optB88-vdW on rev-vdW-DF2 geometries run on pristine (111) facet of Al, ordered monolayer of the thiol C6HF5S (R-SH → RS* + ½ H2, R = pentafluorophenyl), coverage 4.15 molecules nm⁻², 2 per surface cell (remark: not checked against measurements; noisy by about 0.05 eV) finished: work function of the surface without the monolayer = 4.21 eV
optB88-vdW on rev-vdW-DF2 geometries run on unpassivated θ-TaN(0001), Ta-terminated, ordered monolayer of the carboxylic acid C9H18O2 (R-COOH → RCOO* + ½ H2, R = octyl), coverage 4.48 molecules nm⁻², 1 per surface cell (remark: not checked against measurements; noisy by about 0.05 eV) finished: work function of the surface without the monolayer = 5.27 eV
rev-vdW-DF2 run on bare Ir(111), ordered monolayer of the phosphonic acid C12H11O3P (R-PO(OH)2 → RPO3H* + ½ H2, R = biphenyl-4-yl), 4.49 molecules per nm², 2 per cell (remark: not checked against measurements) finished: work function of the surface without the monolayer = 5.79 eV
r2SCAN+rVV10 on rev-vdW-DF2 geometries run on pristine (111) facet of Ag, ordered monolayer of the amine C8H19N (R-NH2 → RNH2*, R = octyl), coverage 3.97 molecules nm⁻², 2 per surface cell (remark: not checked against measurements) finished: work function of the surface without the monolayer = 4.53 eV
optB88-vdW on rev-vdW-DF2 geometries run on pristine (110) facet of Cu, ordered monolayer of the thiol C12H26S (R-SH → RS* + ½ H2, R = dodecyl), coverage 5.58 molecules nm⁻², 1 per surface cell (remark: not checked against measurements; noisy by about 0.05 eV) finished: work function of the surface without the monolayer = 4.76 eV